First-principles data

## shorted FeCAP made of (111)-oriented Pca21 HfO2 and Ru(0001) electrodes, 6 cation planes thick, hcp Ru strained to fit the film, abrupt single-domain model, polarization counted from cubic fluorite, with 1/2 O removed and 1/2 F added for each outermost cation at its top interface, at the bottom electrode
LDA on r2SCAN+rVV10 geometries results
remark: the same calculation in r2SCAN+rVV10 missed its lab check; includes any change in the interface's bonding
Δφ_Bn on switching P from pointing toward the electrode to pointing away from it: -0.24 eV

## t-phase HfO2 (P42/nmc) with 6.25% Li (cation-site basis) and 4.69% compensating O vacancies (O-site basis), fully relaxed, single Hf30Li2O61 SQS
r2SCAN results
remark: the same calculation in r2SCAN+rVV10 missed its lab check; the tetragonal cell is distorted, and is tetragonal only on average
energy difference from the polar Pca2_1 phase, E − E(Pca2_1): -28.7 meV per formula unit

## MgZnO2 [#26], Ag_Zn defect, atomically ordered alloy
r2SCAN with HSE06 band edges results
remark: this method missed its lab check on levels
ZPL (h⁺ capture at q = -1): 1.98 eV
Franck–Condon shift for hole capture at charge -1: 0.57 eV
classical barrier ΔE_b for non-radiative hole capture in the -1 charge state: 0.86 eV

## a rearranged form of hydroxylated tetragonal SrTiO3(001), SrO-ended, with OH that bridge two Sr and lattice OH, after replacing 5.0 OH per nm² by Cl, 1.21 nm² cell
RPBE//r2SCAN+rVV10 results
remark: a rebuilt layer, which a real surface needn't reach
change in the vacuum level from the unmodified surface, with potentials aligned deep in the slab: 1.70 eV

## amorphous indium gallium zinc oxide with an atomic ratio of In:Ga:Zn = 3:1:1, O atom (bonded to 2 In and 1 Ga at 1.86 to 2.18 Å) (the higher in coupling of 2 such), defect-free, melt-quenched sample 5
LAK on r2SCAN geometries results
remark: such values missed their lab check; a learned potential made the glass
¹⁷O C_Q: 4.59 MHz

## α-cristobalite SiO2(101) surface with 4.9 single silanol groups per nm², C atom (in C4H12NSi; bonded to 2 H, N and C; one of 2 alike) of the adsorbed product of the step O-H* + SiH2(NEt2)2 → O-SiH2(NEt2)* + HNEt2, adsorbed at an areal density of 0.61/nm²
HSE06 ΔSCF on r2SCAN+rVV10 geometries results
remark: not checked against measurements; the product may have lower forms
C 1s binding energy shift relative to the C bonded to 2 H, N and C in SiH2(NEt2)2 vapor: 0.11 eV

## (100) surface of TiN, initially bare, with 8.4 oxygen atoms added per square nanometer, recoil ejection of TiO from the surface, one trajectory at a recoil energy of 13.85 eV, collective outward-normal kick to TiO including bridging ligands, 5 Ti-N and 1 O-Ti surface bonds, Ti 1.80 Å below the highest atom, 0.71 nm² cell, 0 K
r2SCAN molecular dynamics results
force pulling the TiO fragment back toward the surface at 8.37 fs: 5.25 eV/Å
force pulling the TiO fragment back toward the surface at 17.6 fs: 6.32 eV/Å
force pulling the TiO fragment back toward the surface at 28.06 fs: 3.82 eV/Å
force pulling the TiO fragment back toward the surface at 39.82 fs: 2.65 eV/Å
force pulling the TiO fragment back toward the surface at 52.42 fs: 1.43 eV/Å
force pulling the TiO fragment back toward the surface at 67.57 fs: 1.04 eV/Å

## Mo2C [#60], zinc diffusing by the vacancy mechanism, Mo-site substitution plus Mo vacancy, a < c < b cell convention
RPBE on r2SCAN geometries results
remark: not checked against measurements; activation energies built on it missed their lab check
diffusion barrier along [001]: 2.74 eV
upper bound on the migration barrier for three-dimensional diffusion: 2.76 eV
energy of the highest solute–vacancy exchange transition state above the lowest-energy solute–vacancy pair: 2.58 eV

## TiN(111)/Hf0.5Zr0.5O2/TiN(111) heterostructure with an orthorhombic Hf0.5Zr0.5O2 layer, Zr atom (bonded to 6 O at 2.08 to 2.40 Å and 1 F at 2.15 Å; bonded to the added F; 2.8 Å into the orthorhombic Hf0.5Zr0.5O2 from the electrode's outer plane that the polarization points towards) at F on O's site (1.1 Å outside the electrode's outer plane that the polarization points towards) in a stack
PBEsol ΔSCF on r2SCAN geometries results
remark: atoms' shifts narrowly missed their lab check; one small model of the interface; includes a wider rearrangement of the stack; atoms move off their sites; the stack's own moments are left out; without the defect, a final state screened by an electron from the metal, up to 1 eV under the poorly screened one; a final state screened by an electron from the metal, up to 1 eV under the poorly screened one
ΔBE (Zr 3d, same atom, with defect minus without): -0.06 eV
ΔE_B^initial(Zr 3d) vs. the same atom without the defect: 0.19 eV
screening part of the defect-induced Zr 3d core-level shift (same atom, with vs. without the defect): -0.25 eV

## BN [#216], H_i-Si_B complex, charge 0, C3v symmetry, local vibrational mode: the 2nd highest of 2, 2-fold degenerate
PBEsol at r2SCAN's lattice results
harmonic vibrational frequency: 1789 cm⁻¹

## the aqueous cleavage of the Si-H bond of SiH(SiH3)F-H (a cluster model of silicon) by water, 3 further explicit waters, in pure water, associative path
LC-ωPBE-D3(BJ)/SMD//B3LYP-D4 results
remark: this method missed its lab check
effective activation Gibbs energy at 25 °C (maximum rise above the lowest preceding minimum, reactants included): 71.4 kJ mol⁻¹
log₁₀(k_TST/s⁻¹) per bond (pure H₂O, 25 °C): 0.3

## Zr(CH3)2* → Zr(CH3)* + CH3* step on the Si-terminated ZrSi2(021) slab (bulk axes ordered c < a < b)
optB88-vdW//rev-vdW-DF2 results
remark: this method puts whole depositions too far uphill
energy of reaction with all species adsorbed separately: -0.69 eV

## interstitial H in a non-crystalline In-Ga-Zn mixed oxide (In:Ga:Zn = 4:1:1 by moles of metal), 174-atom cell, configuration 7, Fermi energy at the conduction band edge, ½H2 reference
HISS results
remark: a learned potential made the glass; the activation energy is too high, to judge by measurements; corrected for the glass's own relaxation
combined formation (lowest) and long-range migration energy, E_f + E_b, in the +1 charge state: 0.24 eV

## CHCN adsorbed on Al/Cu-terminated θ-CuAl2(101)
r2SCAN+rVV10//rev-vdW-DF2 results
remark: the same calculation in rev-vdW-DF2 missed its lab check
formation energy relative to CH4(g), NH3(g) and H2(g): 3.36 eV

## gaseous SbH2(OtBu)⁻, doublet, anion of: (tert-butoxo)dihydridoantimony
ωB97X-D3(BJ) results
minimum center–ligand bond length r(Sb–H): 1.716 Å
longest Sb–H distance from the central atom to a ligand: 1.811 Å
Sb–O separation: 2.276 Å
θ(H–Sb–H): 85 deg
smallest angle between Sb–H and Sb–O bonds at the same Sb atom: 85 deg
widest angle at antimony between Sb–H and Sb–O bonds: 142 deg

## Mg3CdTe4 [#215], Hf_Cd defect, ordered alloy, under the most favorable growth conditions for the defect, Δμ_Hf = -0.87 eV and Δμ_Cd = 0 eV relative to the elemental phases
r2SCAN+rVV10 with HSE06 band edges results
remark: not checked against measurements
formation energy (charge +2, Fermi level at VBM): -0.89 eV
formation energy (charge +1, Fermi level at VBM): 0.59 eV
formation energy (charge 0, Fermi level at VBM): 2.88 eV
formation energy (charge -1, Fermi level at VBM): 6.00 eV
formation energy (charge -2, Fermi level at VBM): 9.08 eV
defect formation energy at mid-gap: 1.86 eV

## fivefold site of ScF3(100), ligand transfer F* + GeCl4 → Cl* + GeFCl3, which hands Cl to a top Sc atom (originally bonded to 5 F), in-plane supercell area: 1.62 nm2
transition-state theory on ωB97M-V//r2SCAN+rVV10 results
remark: r2SCAN+rVV10 missed its lab check on barriers; the products lie above the transition state
log10(rate/s⁻¹) per free site, from the gas at 1 Torr and 150 °C: 2.6
log10(rate/s⁻¹) per free site, from the gas at 1 Torr and 250 °C: 2.2
log10(rate/s⁻¹) per free site, from the gas at 1 Torr and 350 °C: 1.9
log10 of the first-order rate constant in s⁻¹ for reaction of the adsorbed reactant at 150 °C: 6.2
log10 of the first-order rate constant in s⁻¹ for reaction of the adsorbed reactant at 250 °C: 7.5
log10 of the first-order rate constant in s⁻¹ for reaction of the adsorbed reactant at 350 °C: 8.3

## GaSb, vanadium-for-gallium substitution, spin magnetic moments of 2 and 3 μB in charge states 0 and -1, respectively
r2SCAN results
remark: one charge would lose its carrier to a band; such barriers missed their lab check, and real ones can be far lower
classical barrier for electron capture at charge state 0 (configuration-coordinate diagram): 0.09 eV
Marcus barrier for electron capture in charge state 0: 0.09 eV
Marcus barrier for hole capture in charge state -1: 0.34 eV

## parallel-stacked bilayer MoSi2N4 (AbBcBbA BcCaCcB), P_⊥ = 2 GPa, sites bottom → top, anions uppercase
rev-vdW-DF2 with spin-orbit coupling results
remark: not checked against measurements
⟨φ⟩_top − ⟨φ⟩_bottom (layer averages of the electrostatic potential at the atoms): 195.1 mV

## clean β-Ga2O3(010) slab, ordered monolayer of the thiol C6H6S (R-SH → RS* + H*, R = phenyl, H* on a surface anion), 4.37 × 10¹⁴ molecules/cm², 3 per cell
r2SCAN+rVV10 on rev-vdW-DF2 geometries results
remark: not checked against measurements; the uncoated surface has a lower, rebuilt form
reaction energy per molecule relative to the uncoated surface and gas-phase molecules (negative = favorable): -2.40 eV

## the reaction HI* → H* + I* on Ru(0001) precovered with 2.9 PF3 per nm², 1.02 nm² cell
rev-vdW-DF2 results
remark: the saddle is mainly another motion than the bond's breaking
I-H bond length in the transition state (breaking bond): 1.70 Å
TS imaginary mode frequency with a frozen slab (absolute value): 249 cm⁻¹
Bader charge on the adsorbate in the transition state (net): 0.23 e
ZPE(TS) − ZPE(reactant state): -0.03 eV

## HF-modified a-HfO2 (0.8 HF per nm² added to the bare surface), recoil ejection of F from the surface, F bonded to 1 surface Hf atom and 0.21 Å lower than the highest atom, initial velocity along the outward normal, 1.19 nm² supercell, T = 0 K
r2SCAN molecular dynamics results
remark: not checked against measurements; a learned potential made the glass
est. post-escape outward K.E. of F (recoil energy 8.377 eV): 0.54 eV
est. post-escape outward K.E. of F (recoil energy 10.4 eV): 2.56 eV

## Co [#194], unsupported 0.79-nm-thick nanosheet with (0001) faces, made, 4 atomic layers thick, top surface covered by an ordered hydrogen overlayer at 9.6 atoms nm⁻², T = 300 K, current ∥ [1-100]
RPBE on rescaled PBEsol geometries results
remark: not checked against measurements
ballistic-limit G/W (chemical potential shift Δμ = -0.2 eV): 10.4 G₀/nm
ballistic-limit G/W (chemical potential shift Δμ = -0.1 eV): 10.4 G₀/nm
ballistic-limit G/W (chemical potential shift Δμ = +0.1 eV): 12.1 G₀/nm
ballistic-limit G/W (chemical potential shift Δμ = +0.2 eV): 13.1 G₀/nm

## amorphous Ga-Zn mixed oxide with a molar Ga-to-Zn ratio of 5:1, O atom (bonded to 2 Ga and 2 Zn; to 2 Ga and 1 Zn without the defect; 2.39 Å from the defect) at interstitial H (charge -1; as H on metal; nearest metals Ga at 1.5 Å, Ga at 2.4 Å, Ga at 2.6 Å, Ga at 3.0 Å and Ga at 3.1 Å)
HSE06 on r2SCAN geometries results
remark: such values missed their lab check; a learned potential made the glass; usually not the lowest form at this charge
¹⁷O C_Q: -4.15 MHz